Simulation summary

In15RhTe8S16 [Cm, #8] by HSEsol → calculated density 4.52 g cm⁻³, energy above the convex hull of competing phases 99 meV per atom
CrFe11Si4 [R-3m, #166] by r2SCAN → calculated density 7.28 g cm⁻³, energy above the convex hull of competing phases 44 meV per atom, E_coh 4.76 eV atom⁻¹, N(E_F) 0.61 per eV per atom
Zr4O [R-3, #148] by r²SCAN+rVV10 → calculated density 6.67 g cm⁻³, energy above the convex hull of competing phases 0 meV per atom, E_coh 6.60 eV atom⁻¹, N(E_F) 0.34 per eV per atom
HgZn3Te4 [Pmn2_1, #31] by r2SCAN → calculated density 6.26 g cm⁻³, energy above the convex hull of competing phases 10 meV per atom, E_coh 2.21 eV atom⁻¹
Mo3Cr3C [Fd-3m, #227] by PBEsol → calculated density 8.84 g cm⁻³, energy above the convex hull of competing phases 57 meV per atom, N(E_F) 1.12 per eV per atom
BeHf6N4 [R-3m] by r2SCAN → calculated density 12.70 g cm⁻³, energy above the convex hull of competing phases 113 meV per atom, E_coh 6.93 eV atom⁻¹, N(E_F) 0.36 per eV per atom
CaCu6O8 [Fm-3m] by HSE06 → calculated density 4.70 g cm⁻³, energy above the convex hull of competing phases 108 meV per atom
InAl2Sb3 [Cc] by r²SCAN+rVV10 → calculated density 4.80 g cm⁻³, energy above the convex hull of competing phases 1 meV per atom, E_coh 3.31 eV atom⁻¹